Simulation summary

BiSe2 [C2/m], +1.5% biaxial strain in the (001) plane / rev-vdW-DF2 / atomic volume 28.3 Å3/atom
Pd$_5$ZnBi [P4/mmm], under biaxial strain of +3% in the (001) plane / MS0 (remark: doubtful) / N(E) within ~0.2 eV of E$_F$ 0.683 states/eV per atom
Fe6Sc2N [P4/mmm], on the lattice of Fe6Ga2N / HLE17 / calculated band-gap energy 0.00 eV
Mn$_2$FeAl [Fm$\bar{3}$m] / PBEsol+DMFT (remark: not the ground state) / long-time d-shell moment in the paramagnet (maximum over sites) 2.075 Bohr magnetons / largest unscreened (instantaneous) d-shell local moment 2.642 Bohr magnetons
MgK$_2$SiSe$_4$ [I$\bar{4}$2m] / PET-OMat-S (machine-learned potential) / formation enthalpy -0.90 eV per atom
Ti$_4$GeSSe$_9$ [Cm], using the Sn$_4$GeSSe$_9$ cell parameters / r2SCAN+D3(BJ) / calculated band-gap energy 0.16 eV
TiNiPtAl [F$\bar{4}$3m] / hybrid DFT (HSE06) / formation enthalpy -0.90 eV per atom
BaCu$_2$InSe$_3$S [Cm], uniaxially strained by -4.5% along [010] / TASK / calculated band-gap energy 0.00 eV